Computed values

We ran DFT (r2SCAN) on a LiO<sub>2</sub>Pr(001) slab (space group P2<sub>1</sub>/c) (O-terminated, with LiPrO beneath) and found that its vertical relaxation of surface oxygen (negative towards the centre of the slab) is -0.05 Å.
We ran DFT (r2SCAN) on an AsC<sub>2</sub>Sc<sub>4</sub>(001) slab (space group Cmcm) (terminated by a half layer of ScAs, with Sc beneath) and found that its vertical relaxation of surface scandium (negative towards the centre of the slab) is -0.08 Å and its vertical relaxation of surface arsenic (negative towards the centre of the slab) is -0.24 Å.
When the (100) face of potassium amidosulfonate (KNH<sub>2</sub>SO<sub>3</sub>) (space group Pbcm) (K-terminated, with N beneath) is calculated with DFT (r2SCAN), the vertical relaxation of surface potassium (negative towards the centre of the slab) is -0.27 Å.
When the (210) surface of Cs3SbS3 (space group P213) (ending in Cs over 2 S) is calculated with r²SCAN+rVV10, the vertical relaxation of surface cesium (negative towards the centre of the slab) is 0.26 Å.
We ran DFT (r2SCAN) on a HfN<sub>2</sub>Zr(0001) slab (space group R-3m) (terminated by a half layer of Hf, with N beneath) and found that its vertical relaxation of surface hafnium (negative towards the centre of the slab) is -0.23 Å.
When an AlF<sub>5</sub>Tl<sub>2</sub>(110) slab (space group Cmcm) (terminated by a half layer of Tl, with 2 F beneath) is calculated with DFT (r2SCAN), the vertical relaxation of surface thallium (negative towards the centre of the slab) is -0.25 Å.
We ran r²SCAN+rVV10 on a B<sub>2</sub>BaS<sub>4</sub>(10-14) slab (space group R-3c) (S-terminated, with Ba beneath) and found that its vertical relaxation of surface sulfur (negative towards the centre of the slab) is 0.06 Å.
When a La<sub>2</sub>Mn<sub>2</sub>O<sub>3</sub>Se<sub>2</sub>(103) slab (space group I4/mmm) (terminated by a half layer of MnO, with Se beneath) is calculated with DFT (r2SCAN), the vertical relaxation of surface oxygen (negative towards the centre of the slab) is -0.40 Å and the vertical relaxation of surface manganese (negative towards the centre of the slab) is -0.31 Å.
When the (001) surface of SrGe(PO4)2 (space group C2/m) (ending in half a plane of Sr over O) is calculated with DFT (r2SCAN), the vertical relaxation of surface strontium (negative towards the centre of the slab) is -0.34 Å.
We ran r²SCAN+U on a sarcopside-type nickel orthophosphate(001) slab (space group P2<sub>1</sub>/c) (Ni-terminated, with O beneath) and found that its vertical relaxation of surface nickel (negative towards the centre of the slab) is -0.41 Å.
We ran r²SCAN+rVV10 on a Ba<sub>6</sub>BiSe<sub>4</sub>(100) slab (space group Cmcm) (terminated by 0.5 Bi (out of Ba<sub>6</sub>BiSe<sub>4</sub>), with Ba<sub>6</sub>Bi<sub>0.5</sub>Se<sub>4</sub> (out of Ba<sub>6</sub>BiSe<sub>4</sub>) and Ba<sub>6</sub>BiSe<sub>4</sub> beneath) and found that its vertical relaxation of surface bismuth (negative towards the centre of the slab) is -0.21 Å.
When an Au<sub>2</sub>BaPt<sub>3</sub>(10-10) slab (space group P6/mmm) (terminated by a half layer of BaPt, with Au beneath) is calculated with DFT (r2SCAN), the vertical relaxation of surface barium (negative towards the centre of the slab) is -0.26 Å and the vertical relaxation of surface platinum (negative towards the centre of the slab) is -0.25 Å.
When the (100) surface of ZnBeSe2 (space group Pna21) (ending in ZnBeSe2 over ZnBeSe2) is calculated with DFT (r2SCAN), the vertical relaxation of surface selenium (negative towards the centre of the slab) is 0.14 Å, the vertical relaxation of surface beryllium (negative towards the centre of the slab) is -0.54 Å and the vertical relaxation of surface zinc (negative towards the centre of the slab) is -0.49 Å.
When an O<sub>8</sub>Te<sub>3</sub>Zn<sub>2</sub>(201) slab (space group C2/c) (Te-terminated, with O, O, 2 O and Zn beneath) is calculated with DFT (r2SCAN), the vertical relaxation of surface tellurium (negative towards the centre of the slab) is -0.04 Å.
When a Ga<sub>7</sub>InSb<sub>8</sub>(100) slab (space group F-43m) (terminated by a half layer of Ga, with 4 Sb beneath) is calculated with r²SCAN+rVV10, the vertical relaxation of surface gallium (negative towards the centre of the slab) is -1.32 Å.
We ran DFT (r2SCAN) on orthorhombic cadmium sulfate(112) (space group Cmcm, no. 63) (outermost layer O, subsurface O and O) and found that its vertical relaxation of surface oxygen (negative towards the centre of the slab) is -0.34 Å.